Computed values

Calculations on GaInNd₂ (space group P4/mmm) with PBEsol yield a mass per unit volume of 7.666 g/cm³, a mean distance to the closest neighbouring atom of 3.174 Å, a lattice parameter a of 3.685 Å, a cell parameter along the c axis of 7.545 Å and a mean distance d_avg of the 14 nearest atoms from the Nd site of 3.431 Å. With LDA, we obtain for Ni₂Pd₃PtSi₃ (space group Amm2) (ε_biax = +1.5% in the (001) plane) a density of electronic states g(E) within roughly 0.2 eV on either side of the Fermi level of 0.254 states/eV per atom.